[r²SCAN] Fe3Ni (No. 194) (remark: not the ground state): density of states within about 0.2 eV of the Fermi level = 0.731 states/eV per atom, spin polarisation near the Fermi level = -65.76 %, largest spin moment on one atom = 2.983 μB
[PBEsol] NaRhCl6 (No. 148): density of states within about 0.2 eV of the Fermi level = 0.893 states/eV per atom, shear modulus (Hill average) = 6.87 GPa, Young's modulus (Hill average) = 18.66 GPa, elastic constant C11 = 33.20 GPa, elastic constant C12 = 16.27 GPa, elastic constant C13 = 15.16 GPa
[HSE06] Ga2AlBSb4 (No. 156): density of states within about 0.2 eV of the Fermi level = 0.021 states/eV per atom
[PBEsol] W2TaMo3 (No. 35): density of states within about 0.2 eV of the Fermi level = 0.465 states/eV per atom, shear modulus (Hill average) = 125.0 GPa, Young's modulus (Hill average) = 326.6 GPa, Drude plasma energy (mean over directions) = 7.088 eV, resistivity times mean free path, ρλ (mean over directions) = 8.245 10⁻¹⁶ Ω m², Poisson's ratio (Hill average) = 0.306
[SCAN] Sn2Si2CGe3 (No. 38), -4.5% uniaxial strain parallel to [001] (remark: doubtful: the k-mesh, or the interpolation on it, may be too coarse): density of states within about 0.2 eV of the Fermi level = 0.135 states/eV per atom
[r2SCAN-L] Ta2Co (No. 140): density of states within about 0.2 eV of the Fermi level = 0.872 states/eV per atom
[HSE06] WCu (P63/mmc), on the lattice of NbCu: density of states within about 0.2 eV of the Fermi level = 0.941 states/eV per atom, mean Fermi velocity = 3.289 10⁵ m/s
[LDA] ScRhAu2 (No. 123), -3% uniaxial strain parallel to [110]: density of states within about 0.2 eV of the Fermi level = 0.118 states/eV per atom, uniaxial stress, positive in tension = -7.797 GPa
[PBEsol] TaP (No. 63): density of states within about 0.2 eV of the Fermi level = 0.465 states/eV per atom, mean Fermi velocity = 4.589 10⁵ m/s
[vdW-DF-cx] CaAgGe (P63/mmc) (remark: doubtful): density of states within about 0.2 eV of the Fermi level = 0.519 states/eV per atom
[BLYP] ordered NbW0.5Mo0.5C2 (No. 8): density of states within about 0.2 eV of the Fermi level = 0.576 states/eV per atom
[TPSS] V5Os (No. 65): density of states within about 0.2 eV of the Fermi level = 1.006 states/eV per atom
[PBEsol] V4C2AsSe (P-6m2), on the lattice of Ti4C2AsSe: density of states within about 0.2 eV of the Fermi level = 0.838 states/eV per atom
[r2SCAN+D3(BJ)] Zr3TiN (Pm-3m): density of states within about 0.2 eV of the Fermi level = 0.965 states/eV per atom, Drude plasma energy (mean over directions) = 4.107 eV, resistivity times mean free path, ρλ (mean over directions) = 10.14 10⁻¹⁶ Ω m²
[HSE06] Fe2C (No. 140): density of states within about 0.2 eV of the Fermi level = 0.265 states/eV per atom, spin polarisation near the Fermi level = -18.42 %, largest spin moment on one atom = 3.050 μB
[r²SCAN] Ni2CuGa4 (No. 139): density of states within about 0.2 eV of the Fermi level = 0.340 states/eV per atom